With HSE06 on r2SCAN geometries, we obtain for an O atom (bonded to 2 In and 2 Zn at 2.10 to 2.37 Å) in low-density a-InGaZnO4 (ρ = 4.75 g/cm³) (quenched structure 2, no defects) (remark: such values missed their lab check; a learned potential made the glass) a quadrupole coupling C_Q of ¹⁷O of -2.15 MHz.

Calculations on an O atom (bonded to 2 Ga and 2 Zn; 3.04 Å from the defect) at an O vacancy holding one H (charge -1; as H on metal; the missing O was bonded to 1 In, 1 Ga and 2 Zn; nearest metals Ga at 1.5 Å, Zn at 1.9 Å, Zn at 2.6 Å, In at 2.7 Å and Ga at 3.6 Å) in amorphous In-Ga-Zn oxide (In:Ga:Zn = 1:3:2) with HSE06 on r2SCAN geometries (remark: such values missed their lab check; a learned potential made the glass; it may ionize in a larger cell; metals trap two of the electrons, and in HSE06 such forms are almost never as stable as charge +1) yield a quadrupole coupling C_Q of ¹⁷O of -2.07 MHz.

Calculations on an O atom (bonded to 2 In and 2 Zn; 3.63 Å from the defect) at interstitial H (charge -1; as H on metal; nearest metals Zn at 1.7 Å, Zn at 1.7 Å, Ga at 2.5 Å, Zn at 3.0 Å and Ga at 3.2 Å) in amorphous mixed oxide of indium, gallium and zinc in the atomic proportions 1:1:2 with HSE06 on r2SCAN geometries (remark: such values missed their lab check; a learned potential made the glass; usually not the lowest form at this charge; the sign means little, as η is near 1) yield a quadrupole coupling C_Q of ¹⁷O of -3.21 MHz.